r2SCAN+rVV10 with HSE06 band edges predicts that Cl replacing O (Cl_O) in monoclinic BiCuO2 (space group P21/m) (on the 2e position, fractional coordinates 0.8, 0.25, 0.92) has a ZPL energy for hole capture by the -1 charge state of 1.19 eV, a lattice relaxation energy for hole capture by the -1 charge state of 0.50 eV, an average phonon energy for hole capture in charge state -1 of 21 meV, a S (Huang–Rhys, lower bound) for h⁺ capture at q = -1 of 24.1, a classical nonradiative hole-trapping barrier (defect charge -1 before capture) of 0.24 eV and a peak photon energy emitted if hole capture by the -1 charge state is radiative of 0.69 eV.
r2SCAN with HSE06 band edges gives In on Cu's site in Cu2InBSe4 (space group I-4) (site 2c at 0 0.5 0.25) a ZPL energy for hole capture by the +1 charge state of 1.00 eV, a lattice relaxation energy for hole capture by the +1 charge state of 0.29 eV, an average phonon energy for hole capture in charge state +1 of 27 meV, a S (Huang–Rhys, lower bound) for h⁺ capture at q = +1 of 10.5, a classical nonradiative hole-trapping barrier (defect charge +1 before capture) of 0.45 eV and a peak photon energy emitted if hole capture by the +1 charge state is radiative of 0.72 eV.
r2SCAN with HSE06 band edges gives an O vacancy (V_O) in monoclinic LuY3O6 (space group C2) (4c position, (x, y, z) = (0.14, 0.38, 0.26)) a ZPL energy for hole capture by the +1 charge state of 3.00 eV, a lattice relaxation energy for hole capture by the +1 charge state of 0.93 eV, an average phonon energy for hole capture in charge state +1 of 47 meV, a S (Huang–Rhys, lower bound) for h⁺ capture at q = +1 of 19.7, a classical nonradiative hole-trapping barrier (defect charge +1 before capture) of 1.15 eV and a peak photon energy emitted if hole capture by the +1 charge state is radiative of 2.07 eV.
r2SCAN with HSE06 band edges gives a Sm-for-Sc substitution in Sc3GaO6 (space group R-3) a ZPL of the conduction-band-to-defect transition (initial charge state +1) of 5.65 eV, a relaxation energy for electron capture in charge state +1 of 1.06 eV, an average phonon energy for electron capture in charge state +1 of 65 meV, a lower bound to the Huang-Rhys S factor for electron capture at a centre in charge state +1 of 16.2, a classical electron capture barrier for charge state +1 of 4.96 eV and an emission maximum assuming radiative electron capture by a center of charge +1 of 4.59 eV.
r2SCAN with HSE06 band edges gives Sc vacancy in YScO2Se (space group P21/m) a ZPL of the conduction-band-to-defect transition (initial charge state -2) of 2.40 eV, a relaxation energy for electron capture in charge state -2 of 0.66 eV, an average phonon energy for electron capture in charge state -2 of 43 meV, a lower bound to the Huang-Rhys S factor for electron capture at a centre in charge state -2 of 15.3, a classical electron capture barrier for charge state -2 of 1.13 eV and an emission maximum assuming radiative electron capture by a center of charge -2 of 1.73 eV.
r2SCAN with HSE06 band edges predicts that Dy replacing Na (Dy_Na) in monoclinic NaPbB5O9 (space group P21/c) (remark: further charges may be stable) has a ZPL energy for hole capture by the +1 charge state of 4.55 eV, a lattice relaxation energy for hole capture by the +1 charge state of 1.17 eV, an average phonon energy for hole capture in charge state +1 of 69 meV, a classical nonradiative hole-trapping barrier (defect charge +1 before capture) of 2.44 eV, a peak photon energy emitted if hole capture by the +1 charge state is radiative of 3.38 eV and an emission FWHM at 300 K for hole capture in charge state +1 of 0.72 eV.
r2SCAN with HSE06 band edges gives an interstitial H atom (H_i) in monoclinic ScVO2(SeO3)2 (space group P21/c) a ZPL energy for hole capture by the 0 charge state of 2.04 eV, a lattice relaxation energy for hole capture by the 0 charge state of 0.90 eV, an average phonon energy for hole capture in charge state 0 of 86 meV, a classical nonradiative hole-trapping barrier (defect charge 0 before capture) of 0.36 eV, a peak photon energy emitted if hole capture by the 0 charge state is radiative of 1.14 eV and an emission FWHM at 300 K for hole capture in charge state 0 of 0.68 eV.
r2SCAN+rVV10 with HSE06 band edges predicts that a Te interstitial (Te_i) in cubic Cd4Te3Se (space group P-43m) has a ZPL of the conduction-band-to-defect transition (initial charge state +1) of 1.15 eV, a relaxation energy for electron capture in charge state +1 of 0.26 eV, an average phonon energy for electron capture in charge state +1 of 15 meV, a lower bound to the Huang-Rhys S factor for electron capture at a centre in charge state +1 of 16.8, a classical electron capture barrier for charge state +1 of 0.78 eV and an emission maximum assuming radiative electron capture by a center of charge +1 of 0.90 eV.